Simulation summary

Crystal, Symmetry, System, Functional, Remark, Result, measured
cubic Co4MoTi, "F-43m, no. 216", -, SevenNet-l3i5 (machine-learned potential), -, B0 249 GPa, -
rhombohedral Ag3Au, "R-3m, no. 166", -, PET-OMAD-S (machine-learned potential), -, mean atomic volume 16.7 A^3/atom, -
orthorhombic Bi2Ga2Cd, "Cmmm, no. 65", -, DFT (r2SCAN), -, electronic DOS in a window of about ±0.2 eV centered on the Fermi energy 0.473 states/eV per atom, -
PdS2, Pbca, "+2% biaxial strain in the (001) plane, other dimensions held", PBE+D3(BJ), doubtful, strain energy per atom 10.53 meV per atom, -
GST124, -, nanosheet, PBEsol+SOC, doubtful, work function φ 4.53 eV, -
hexagonal VTaSe2Te2, "P-6m2, no. 187", with the lattice vectors of TaNbSe2Te2, DFT (PBE), -, magnetic moment 0.14 Bohr magnetons per atom, -
BaAl2SnO6, R32, -, AM05, -, calculated Eg 0.28 eV, -
hexagonal GaFeMn, "P6_3/mmc, no. 194", -, MACE-MPA-0 (machine-learned potential), -, mean atomic volume 12.8 A^3/atom, -
orthorhombic IrNi5MoW, "Amm2, no. 38", -, DFT (r2SCAN), -, density 13.02 g/cm3; mean NN distance 2.518 Å; length of lattice vector a 4.262 Å; cell length b 5.153 Å; unit-cell edge length c 8.892 Å; average distance from the Ni site to its 12 nearest neighbors 2.582 Å, -
orthorhombic titanium orthosilicate, "Cmmm, no. 65", -, DFT (r2SCAN), -, mean atomic volume 9.1 A^3/atom, -
orthorhombic ordered Hf0.25Ti0.75O2, "Pmmm, no. 47", -, vdW-DF-C09, doubtful: it includes the strain energy of another functional's geometry, E_f -3.45 eV per atom, -
Pb2Sn2I7Br, -, sheet, DFT (PBE), -, length of lattice vector a 9.184 Å; cell length b 15.92 Å; mean NN distance 3.171 Å; thickness between the outermost atoms 3.768 Å; d_min(I–first shell) 3.216 Å; longest I bond length in the first coordination shell 3.278 Å, -
MgSiF6, P4/mmm, -, DFT (LDA), -, hole effective mass (harmonic mean over directions) 2.370 mₑ, -
trigonal Al3B5N8, "P3m1, no. 156", -, PBE+D3(BJ), -, mean atomic volume 10.0 A^3/atom, -
rhombohedral ordered Ga0.2Sc0.4In0.4N, "R3m, no. 160", -, mBJ, -, effective mass of electrons 0.26 mₑ, -
Al5InTe3Se3, -, sheet, DFT (r2SCAN), doubtful, valence band maximum below the vacuum level 5.56 eV, -
zinc-blende Si0.5Ge0.5, -, -, DFT (PBEsol), -, elastic constant C44 69.87 GPa; VRH Poisson's ratio 0.213; empirically predicted hardness HV 8.681 GPa; polycrystalline longitudinal sound velocity 6.328 km s⁻¹; polycrystalline transverse sound velocity 3.822 km s⁻¹; ΘD (elastic) 454.2 K, -
BaPbZr2O6, Amm2, -, BLYP, -, hole effective mass (harmonic mean over directions) 0.863 mₑ, -
rhombohedral VHfCN, "R3m, no. 160", -, PET-OMat-S (machine-learned potential), -, Voigt–Reuss–Hill shear modulus 146.5 GPa; polycrystalline Young's modulus (Hill) 366.9 GPa; elastic constant C11 446.4 GPa; elastic constant C12 152.1 GPa; elastic constant C13 147.3 GPa; elastic constant C33 438.1 GPa, -
tetragonal lutetium tantalate, "I-4m2, no. 119", -, MACE-MPA-0 (machine-learned potential), -, elastic constant C44 31.12 GPa; VRH Poisson's ratio 0.369; polycrystalline longitudinal sound velocity 5.401 km s⁻¹; polycrystalline transverse sound velocity 2.459 km s⁻¹; ΘD (elastic) 338.8 K, -
rhombohedral InSbSe2Te, "R3m, no. 160", -, DFT (r2SCAN), -, calculated direct band gap 1.101 eV, -
hexagonal stannic oxide, "P6_422, no. 181", -, DFT (PBE), -, E_f -1.28 eV per atom, "SnO2 (tetragonal, P42/mnm): formation enthalpy -580.7 kJ/mol, or -2.006 eV/atom (298 K)"
6H-silicon carbide, "P6_3mc, no. 186", +1.6% biaxial strain parallel to (0001), hybrid DFT (HSE06), -, calculated Eg 2.88 eV, "unstrained SiC (6H, P63mc): band gap 2.86 eV (300 K)"
trigonal SnSSe, "P-3m1, no. 164", +0.5% biaxial strain parallel to (0001), PBE+D3(BJ), -, length of lattice vector a 3.773 Å; unit-cell edge length c 11.75 Å; density 5.266 g/cm3; mean NN distance 2.647 Å; d_min(S–first shell) 2.616 Å; longest S bond length in the first coordination shell 2.616 Å, "unstrained SnSSe (CdI2 type (C6), P-3m1): a = 3.723 Å"